{"compound": "M'-yttrium orthotantalate", "system": "niobium dopant on an yttrium site, 1 in 4", "method": "r²SCAN+rVV10", "substitution energy [eV]": 5.39}
{"compound": "zircon (ZrSiO4)", "system": "gallium dopant on a silicon site, 1 in 6", "method": "r²SCAN+rVV10", "substitution energy [eV]": 6.37}
{"compound": "discandium carbide", "space_group": "P-3m1", "system": "titanium dopant on a scandium site, 1 in 18", "method": "r²SCAN", "substitution energy [eV]": 0.09}
{"compound": "ZrTiSeTe3", "space_group": "Pm", "system": "aluminum dopant on a titanium site, 1 in 4", "method": "rVV10", "substitution energy [eV]": 1.49}